DFT results

When the recoil ejection of Si(OH) from the surface of α-cristobalite SiO2(101) with 4.9 single silanols per nm² (25.19 eV of recoil energy imparted along the outward normal to the entire Si(OH) moiety, attached via 3 Si–O bonds with its Si lying 1.59 Å beneath the topmost atom, 1.63 nm² simulation cell, 0 K, single run) is calculated with r²SCAN molecular dynamics, the rise of the Si(OH) (at 5.23 fs) is 0.530 Å, the rise of the Si(OH) (at 10.66 fs) is 1.03 Å, the rise of the Si(OH) (at 17.54 fs) is 1.55 Å, the rise of the Si(OH) (at 25.41 fs) is 2.04 Å, the rise of the Si(OH) (at 34.8 fs) is 2.53 Å and the rise of the Si(OH) (at 45.87 fs) is 3.03 Å.
When an O atom (bonded to 2 In and 1 Zn; to 3 In and 1 Zn without the defect; 2.16 Å from the defect) at an O vacancy (charge +2; the missing O was bonded to 3 In and 2 Zn; nearest metals Zn at 2.2 Å, In at 2.4 Å, In at 2.4 Å, Zn at 2.4 Å and In at 2.6 Å) in amorphous In-Zn-O with In:Zn = 1:2 is calculated with DFT-r2SCAN (remark: such values missed their lab check; a learned potential made the glass), the quadrupole coupling C_Q of ¹⁷O is 4.36 MHz and the field-gradient asymmetry η is 0.65.
We ran PBE0-D3(BJ)//ωB97X-D3(BJ) on the gas-phase electron-impact dissociative ionization GaCl₃(AsH₃) + e⁻ → AsH₃⁺ + GaCl₃ + 2e⁻ (remark: not checked against measurements) and found that its thermochemical threshold energy at 0 K is 10.29 eV.
When a W interstitial in α-Ga₂O₃ in R-3c, No. 167 is calculated with G0W0@r²SCAN + r²SCAN relaxation energies (remark: a lower state may be missing; spin-orbit coupling matters here, and is left out; less sure for a partly filled d or f shell; an unsure finite-size correction; the host's gap may be too narrow; not converged with the cell's size; not checked against measurements), the transition level above valence band (+6/+5) is 2.29 eV and the transition level above valence band (+5/+4) is 2.59 eV.
We ran r²SCAN+rVV10 on P42/nmc-phase Hf₀.₅Zr₀.₅O₂ whose cation sites are 12.5% Al and whose O sites are 3.12% vacant, the vacancies compensating the dopant (Hf₁₄Zr₁₄Al₄O₆₂ SQS supercell, one configuration, matched to the polar phase's (111) plane at +2% biaxial strain, own lowest-energy orientation) (remark: not checked against measurements; the tetragonal cell is distorted, and is tetragonal only on average) and found that its mean optical permittivity is 4.65.
When the gas-phase ion-pair formation e⁻ + PH2(tBu) → PH2⁻ + tBu⁺ + e⁻ is calculated with B2GP-PLYP-D3(BJ)//ωB97X-D3(BJ) (remark: not checked against measurements), the thermochemical threshold energy at 0 K is 8.31 eV.
We ran r²SCAN+rVV10 on MoOCl4 adsorbed on a full inhibitor layer of acetic acid (bound by AcOH + OH* → C2H3O2* + H2O; 5.4 per nm²) on OH-terminated amorphous Al₂O₃ (7.2 OH nm⁻²) (simulation cell cross-section 1.11 nm²) (remark: one patch of a glass that a learned potential made; the reference layer relaxed to a lower form; the slab has a lower form) and found that its shortest distance from the molecule's Mo to an inhibitor's O is 2.22 Å, its height of the precursor's Mo above the undisturbed layer's top heavy atom is 0.8 Å and its net Bader charge of the adsorbed molecule is -0.08 e.
When an O atom (bonded to 3 Ga; 3.66 Å from the defect) at an O vacancy holding one H (charge +1; as H on metal; the missing O was bonded to 1 In, 2 Ga and 1 Zn; nearest metals Ga at 1.8 Å, Zn at 2.1 Å, In at 2.3 Å, Ga at 2.3 Å and Ga at 3.4 Å) in a-InGaZnO₄ is calculated with DFT-r2SCAN (remark: such values missed their lab check; a learned potential made the glass), the quadrupole coupling C_Q of ¹⁷O is 4.93 MHz and the field-gradient asymmetry η is 0.50.
When the band of the Si-H stretch of SiH3 bonded to Sn (one mode per cell) at the reacting site after the step SiH4(g) → SiH3* + H* (at the two atoms of one dimer (bare Si and bare Sn)) on clean, 2×1-reconstructed (001) face of silicon (supercell cross-section 2.4 nm²) is calculated with DFT-PBEsol (remark: the product may have lower forms), the mean length of the stretching bonds is 1.497 Å.
When SiHBr(ads) → SiH(ads) + Br(ads) on the Mo(321) surface is calculated with RPBE//rev-vdW-DF2 (remark: not checked against measurements), the reaction energy (each species adsorbed separately) is -1.19 eV.
When an O atom (bonded to 2 In, 1 Ga and 1 Zn at 1.90 to 2.22 Å) in a-InGaZnO (In:Ga:Zn = 3:1:2) (sample 1, generated by quenching, no defect introduced) is calculated with HSE06 on r²SCAN geometries (remark: such values missed their lab check; a learned potential made the glass), the quadrupole coupling C_Q of ¹⁷O is 1.85 MHz.
When vacancy-mediated migration of Pt in cubic AlNi in Pm-3m, No. 221 (on the Al sublattice, in a pair with one Al vacancy) is calculated with PBEsol on r²SCAN geometries (remark: not checked against measurements), the solute-vacancy binding energy (positive if they attract) is 0.34 eV.